CH2N* → CH2* + N* on Mo(321) / r2SCAN+rVV10//rev-vdW-DF2 (remark: the same calculation in rev-vdW-DF2 missed its lab check) / reaction barrier measured from the adsorbed reactant: 0.71 eV
RuHOF3* → RuOF3* + H* on Ru(0001) / RPBE//rev-vdW-DF2 (remark: further bonds break past the saddle) / reaction barrier measured from the adsorbed reactant: 0.37 eV